Computed values

compound & space group & case & method & remark & result \\
\hline
Zn₇MgSi₄ & P4̄3m & - & DFT (LDA) & doubtful & DOS within ~0.4 eV of EF 0.228 states/eV per atom \\
Nb₆As₅P & P6̄2m & - & DFT-PBEsol & - & DOS within ~0.4 eV of EF 0.313 states/eV per atom \\
W₃NbTi₂N₆ & R3 & - & MS-PBEl & - & DOS within ~0.4 eV of EF 0.325 states/eV per atom \\
Hf₂AlY₃N₄ & Cm & - & HSEsol & - & DOS within ~0.4 eV of EF 0.324 states/eV per atom \\
AlB2-type scandium diboride & P6/mmm & - & TM & - & DOS within ~0.4 eV of EF 0.290 states/eV per atom \\
Cr2PdNi3P3 & Amm2 & - & DFT-HSE06 & - & DOS within ~0.4 eV of EF 0.245 states/eV per atom; spin polarization near the Fermi level -32.12 %; maximum spin magnetic moment on a single atom 3.202 Bohr magnetons; ΔH_mix relative to PdNiP (P6̄2m) and CrNiP (P6̄2m) 18.70 meV atom⁻¹ \\
Pt₆SnZr & Fm3̄m & - & TM & - & DOS within ~0.4 eV of EF 0.281 states/eV per atom; ΔH_mix relative to ZrPt₃ (Pm3̄m) and SnPt₃ (Pm3̄m) 30.89 meV atom⁻¹ \\
Ni₃Ta₈C & P422 & at the lattice parameters of Ta₈Si₃C & DFT (LDA) & - & DOS within ~0.4 eV of EF 0.880 states/eV per atom \\
ZnSrBa₂ & Cmm2 & - & r²SCAN+SOC & - & DOS within ~0.4 eV of EF 1.127 states/eV per atom \\
Sn₃ZrS₆Te₂ & P3m1 & - & r²SCAN+D3(BJ) & - & DOS within ~0.4 eV of EF 0.184 states/eV per atom \\
VNbMoP3 & R3 & - & LAK & - & DOS within ~0.4 eV of EF 0.458 states/eV per atom \\
BaPdSi3 & Fmm2 & - & BLYP & - & DOS within ~0.4 eV of EF 0.383 states/eV per atom \\
Zn3HgSn8 & Pm-3m & - & HISS & doubtful & DOS within ~0.4 eV of EF 0.250 states/eV per atom \\
NbSn3S2Se6 & P3m1 & on the lattice of NbMo3S2Se6 & r²SCAN+D3(BJ) & - & DOS within ~0.4 eV of EF 0.492 states/eV per atom \\
Ti₃C₂Ge & P6₃/mmc & - & DFT-PBEsol & - & DOS within ~0.4 eV of EF 0.312 states/eV per atom \\
Cu₂Mo & Cmcm & at the lattice parameters of TiCu₂ & DFT-HSE06 & - & DOS within ~0.4 eV of EF 0.595 states/eV per atom \\
Hf6SeS5 & P-62m & - & DFT-PBEsol & - & DOS within ~0.4 eV of EF 0.304 states/eV per atom; Hill-averaged shear modulus GH 99.42 GPa; VRH Young's modulus 246.6 GPa; max. Γ phonon freq. (computed cell) 338.3 cm⁻¹; ΔH_mix relative to HfSe (P63/mmc) and HfS (P63/mmc) 10.04 meV atom⁻¹; Poisson's ratio (Voigt–Reuss–Hill average) 0.240 \\
AgCuSb & F-43m & - & WC & - & DOS within ~0.4 eV of EF 0.372 states/eV per atom \\
Al₃Pd₂Co & P4/mmm & - & BEEF-vdW & - & DOS within ~0.4 eV of EF 0.410 states/eV per atom; spin polarization near the Fermi level 7.52 %; maximum spin magnetic moment on a single atom 0.518 Bohr magnetons \\
BaRh2GeAs & Fmm2 & - & BLYP & - & DOS within ~0.4 eV of EF 0.521 states/eV per atom \\
Y3InZn2 & P4/mmm & - & vdW-DF2 & - & DOS within ~0.4 eV of EF 0.856 states/eV per atom \\
Ir₆TiHfSc₄ & C2/m & -0.5% equibiaxial strain in (100) & HSEsol & - & DOS within ~0.4 eV of EF 0.269 states/eV per atom; strain energy 0.980 meV atom⁻¹; mean in-plane stress (negative in compression) -1.988 GPa \\
VHf₃C₄ & Pm3̄m & - & DFT-r2SCAN & - & DOS within ~0.4 eV of EF 0.326 states/eV per atom; ΔH_mix relative to HfC (Fm3̄m) and VC (Fm3̄m) 132.7 meV atom⁻¹ \\
paramontroseite vanadium dioxide & - & +1% equibiaxial strain in (001) & DFT (LDA) & - & DOS within ~0.4 eV of EF 0.563 states/eV per atom; spin polarization near the Fermi level 86.61 %; maximum spin magnetic moment on a single atom 1.127 Bohr magnetons \\